Computed values

Calculations on a Zn atom (neighbours O at 1.93, 1.94 and 2.00 Å; H at 1.61 Å; nearest metal Zn at 2.51 Å; 1.61 Å from the defect) at an O vacancy holding one H (charge 0; as H on metal; the missing O was bonded to 1 In and 3 Zn; nearest metals Zn at 1.6 Å, In at 2.1 Å, Zn at 2.1 Å, Zn at 2.1 Å and Zn at 3.1 Å) in amorphous indium-zinc oxide (1:3 In:Zn) with r²SCAN (remark: not checked against measurements; a learned potential made the glass; it may ionize in a larger cell; the isotropic part lacks core polarization; this form is never the stable one in HSE06) yield an A_iso(⁶⁷Zn) of 20.0 MHz, a principal value of A(⁶⁷Zn) with the smallest magnitude of 16.2 MHz, an intermediate-magnitude principal component of the zinc-67 hyperfine interaction of 18.6 MHz and a ⁶⁷Zn HFC tensor principal value of greatest magnitude of 25.0 MHz.
Calculations on a Zn atom (neighbours O at 1.90 and 1.92 Å; H at 1.75 Å; nearest metal Zn at 2.69 Å; 1.54 Å from the defect) at an O vacancy holding one H (charge 0; as H on metal; the missing O was bonded to 1 Ga and 3 Zn; nearest metals Zn at 1.5 Å, Zn at 1.9 Å, Zn at 2.3 Å, Ga at 2.5 Å and In at 3.6 Å) in amorphous In-Ga-Zn oxide (In:Ga:Zn = 1:3:6) with r²SCAN (remark: not checked against measurements; a learned potential made the glass; it may ionize in a larger cell; the isotropic part lacks core polarization; this form is never the stable one in HSE06) yield an A_iso(⁶⁷Zn) of 250 MHz, a principal value of A(⁶⁷Zn) with the smallest magnitude of 237 MHz, an intermediate-magnitude principal component of the zinc-67 hyperfine interaction of 240 MHz and a ⁶⁷Zn HFC tensor principal value of greatest magnitude of 273 MHz.
With HSE06 on r2SCAN geometries, we obtain for a Zn atom (neighbours O at 1.90, 1.90, 2.10 and 2.19 Å; nearest metal Zn at 3.05 Å; 4.84 Å from the defect) at an O vacancy holding one H (charge 0; as H on metal; the missing O was bonded to 1 Ga and 3 Zn; nearest metals Zn at 1.8 Å, Zn at 1.9 Å, Ga at 1.9 Å, Ga at 2.9 Å and Zn at 3.0 Å) in amorphous gallium-zinc oxide (1:1 Ga:Zn) (remark: not checked against measurements; a learned potential made the glass; it may ionize in a larger cell; the isotropic part lacks core polarization; this form is never the stable one in HSE06) an A_iso(⁶⁷Zn) of 30.7 MHz, a principal value of A(⁶⁷Zn) with the smallest magnitude of 29.9 MHz, an intermediate-magnitude principal component of the zinc-67 hyperfine interaction of 30.3 MHz and a ⁶⁷Zn HFC tensor principal value of greatest magnitude of 31.9 MHz.
With r²SCAN, we obtain for a Zn atom (neighbours O at 1.94, 2.01 and 2.03 Å; H at 1.77 Å; nearest metal Zn at 3.10 Å; 1.77 Å from the defect) at an O vacancy holding one H (charge 0; as H on metal; the missing O was bonded to 1 Ga and 3 Zn; nearest metals Zn at 1.7 Å, Zn at 1.9 Å, Ga at 2.1 Å, Zn at 2.2 Å and In at 3.4 Å) in a-InGaZnO4 (remark: not checked against measurements; a learned potential made the glass; it may ionize in a larger cell; the isotropic part lacks core polarization; this form is never the stable one in HSE06) an A_iso(⁶⁷Zn) of 24.6 MHz, a principal value of A(⁶⁷Zn) with the smallest magnitude of 21.2 MHz, an intermediate-magnitude principal component of the zinc-67 hyperfine interaction of 22.2 MHz and a ⁶⁷Zn HFC tensor principal value of greatest magnitude of 30.3 MHz.
Calculations on a Zn atom (neighbours O at 1.95, 1.99 and 2.07 Å; nearest metal Ga at 2.84 Å; 1.66 Å from the defect) at an O vacancy (charge +1; the missing O was bonded to 2 Ga and 1 Zn; nearest metals Ga at 1.7 Å, Zn at 1.7 Å, Ga at 2.9 Å, Ga at 3.1 Å and Ga at 3.3 Å) in a-InGaZnO (In:Ga:Zn = 1:4:1) with HSE06 on r2SCAN geometries (remark: not checked against measurements; a learned potential made the glass; the isotropic part lacks core polarization; this form is never the stable one in HSE06) yield an A_iso(⁶⁷Zn) of 95.0 MHz, a principal value of A(⁶⁷Zn) with the smallest magnitude of 88.0 MHz, an intermediate-magnitude principal component of the zinc-67 hyperfine interaction of 93.0 MHz and a ⁶⁷Zn HFC tensor principal value of greatest magnitude of 106 MHz.